Computed values

| crystal | system | functional | remark | result |
|---|---|---|---|---|
| one Mn solute atom at a top-plane substitutional site of the Mo(321) stepped surface | - | BEEF-vdW on rescaled rev-vdW-DF2 geometries | the same calculation in rev-vdW-DF2 missed its lab check on pure metals | formation energy of substitutional Mn with respect to an isolated Mn atom and elemental solid Mo -3.55 eV |
| Ta in place of one Ru atom 4.6 Å below the Ru(10-10) surface | - | r²SCAN+rVV10 on rescaled rev-vdW-DF2 geometries | the same calculation in rev-vdW-DF2 missed its lab check on pure metals | substitutional energy of Ta at the Ru site (μ_Ta and μ_Ru from the pure solids) -0.79 eV |
| NiSi(111) slab with one Sn atom substituted at the Ni site 0.5 Å below its Ni/Si-terminated surface | unit cell with b < a < c | BEEF-vdW on rescaled rev-vdW-DF2 geometries | the same calculation in rev-vdW-DF2 missed its lab check on pure metals; a host atom moved far off its site | substitution energy (Sn taken from solid α-Sn, Ni returned to ferromagnetic solid Ni) 0.65 eV |
| substitutional W at a site 2.5 Å below the Cu(110) surface | - | rev-vdW-DF2 | this method missed its lab check on pure metals | substitutional energy of W at the Cu site (μ_W and μ_Cu from the pure solids) 2.04 eV; seg. energy (ref. like site at depth 3.7 Å, negative favors this site) -0.01 eV |
| arsenic incorporated at one Si lattice site 3.0 Å beneath the NiSi2(111) surface (Si-terminated) | - | RPBE on rescaled rev-vdW-DF2 geometries | the same calculation in rev-vdW-DF2 missed its lab check on pure metals | E_subst for As replacing Si, with μ(As) = E(AsH3, gas) − (3/2)E(H2, gas) and μ(Si) = E(solid Si) per atom 0.48 eV; seg. energy (ref. like site at depth 4.6 Å, negative favors this site) 0.02 eV |
| single Sn-for-Al substitution in the terminating Al plane of Al3Ta(110) | - | r²SCAN+rVV10 on rescaled rev-vdW-DF2 geometries | the same calculation in rev-vdW-DF2 missed its lab check on pure metals | E_sub (Sn replacing Al, solid α-Sn and solid Al references) -0.05 eV; seg. energy (ref. like site at depth 5.3 Å, negative favors this site) -1.17 eV |
| Ni in place of one Ta atom 4.2 Å below the Si-terminated TaSi2(10-12) surface | - | rev-vdW-DF2 | this method missed its lab check on pure metals | substitutional incorporation energy of Ni from its ferromagnetic elemental solid, with the displaced Ta placed in solid Ta 2.35 eV |
| Ru substituting for Nb in amorphous Ni60Nb40 | site average | RPBE on r²SCAN geometries | not checked against measurements; a learned potential made the glass; only 2 sites gave a value | substitution energy relative to bulk Ru and bulk Nb 0.14 eV |
| substitutional Mo at a site 3.8 Å below the Ir(100) surface | - | rev-vdW-DF2 | this method missed its lab check on pure metals; the real surface reconstructs, unlike this one | substitutional energy of Mo at the Ir site (μ_Mo and μ_Ir from the pure solids) -0.98 eV |
| substitutional B at a lattice site 4.5 Å below the stepped Rh(211) surface | off-site relaxation of B | r²SCAN+rVV10 on rescaled rev-vdW-DF2 geometries | the same calculation in rev-vdW-DF2 missed its lab check on pure metals; the slab may have a lower magnetic state | E_subst for B replacing Rh, with μ(B) = E(BH3, gas) − (3/2)E(H2, gas) and μ(Rh) = E(solid Rh) per atom 0.17 eV |
| substitutional Ag at the Ru site 1.3 Å below the Al-terminated RuAl(100) surface | - | RPBE on rescaled rev-vdW-DF2 geometries | the same calculation in rev-vdW-DF2 missed its lab check on pure metals | substitutional energy of Ag at the Ru site (μ_Ag and μ_Ru from the pure solids) 1.32 eV; seg. energy (ref. like site at depth 4.3 Å, negative favors this site) 0.70 eV |
| substitutional Ga at the Nb site 1.2 Å below the Si-terminated NbSi2(10-12) surface | - | rev-vdW-DF2 | this method missed its lab check on pure metals | E_subst for Ga replacing Nb, with μ(Ga) = E(GaH3, gas) − (3/2)E(H2, gas) and μ(Nb) = E(solid Nb) per atom 0.18 eV; seg. energy (ref. like site at depth 4.1 Å, negative favors this site) -2.17 eV |
| Al in place of one Ti atom in the top plane of the Si/Ti-terminated C54-TiSi2(131) surface | axes chosen so that a < b < c | RPBE on rescaled rev-vdW-DF2 geometries | the same calculation in rev-vdW-DF2 missed its lab check on pure metals | substitutional energy of Al at the Ti site (μ_Al and μ_Ti from the pure solids) 0.88 eV; seg. energy (ref. like site at depth 4.6 Å, negative favors this site) -1.70 eV |
| RhAl(110) slab with one Ge atom substituted at the Al site 4.3 Å below its Al/Rh-terminated surface | - | rev-vdW-DF2 | this method missed its lab check on pure metals | substitutional energy of Ge at the Al site (μ_Ge and μ_Al from the pure solids) 1.55 eV |
| one In atom in Pt(111) (substitutional site, top surface layer) | - | r²SCAN+rVV10 on rescaled rev-vdW-DF2 geometries | the same calculation in rev-vdW-DF2 missed its lab check on pure metals | E_subst for In replacing Pt, with μ(In) = E(InH3, gas) − (3/2)E(H2, gas) and μ(Pt) = E(solid Pt) per atom -4.36 eV; seg. energy (ref. like site at depth 4.6 Å, negative favors this site) -0.64 eV |
| Al3Sc(111) slab with one Hf atom substituted at the Al site 4.9 Å below its Al/Sc-terminated surface | - | RPBE on rescaled rev-vdW-DF2 geometries | the same calculation in rev-vdW-DF2 missed its lab check on pure metals | substitutional energy of Hf at the Al site (μ_Hf and μ_Al from the pure solids) 1.12 eV |